First-principles data

We ran r2SCAN on Fe2Rh5Ge [Pbam] and found that its volume is 13.6 Å³ per atom.

When FePd8 [I4/mmm] is calculated with r2SCAN, the volume is 14.7 Å³ per atom.

We ran HSE06 on monoclinic TlCu2Se3 [#9] and found that its volume is 23.7 Å³ per atom.

We ran r2SCAN on Ca2Cu2Ga [Immm] and found that its volume is 20.4 Å³ per atom.